Calculated properties

LAK on r2SCAN geometries predicts that an O atom (bonded to 1 Ga and 3 Zn; 3.23 Å from the defect) at an O vacancy holding two H (charge 0; as two H on metals; the missing O was bonded to 1 Ga and 3 Zn; nearest metals Ga at 1.6 Å, Zn at 2.1 Å, Zn at 2.2 Å, Zn at 3.0 Å and Zn at 3.5 Å) in amorphous Ga-Zn oxide (Ga:Zn = 1:5) (remark: such values missed their lab check; a learned potential made the glass; includes a lasting rearrangement of the glass) has a ¹⁷O quadrupolar coupling constant C_Q of 1.44 MHz.
DD-r2SCAN + one-dimensional multiphonon theory with HSE06 coupling predicts that the Al–N complex (Al_Ge–N_Ge) in Ge-I (overall spin moment 0 μB when the defect charge is 0, 1 μB when it is -1) (remark: one charge is never the lowest (negative U); from an extrapolated curve; near or past the s-wave limit, so it only shows fast capture; such values missed their lab check badly, and real capture can be far faster) has a σn(T = 300 K) for direct multiphonon capture of an electron at a defect of charge 0 of 2.2e-13 cm².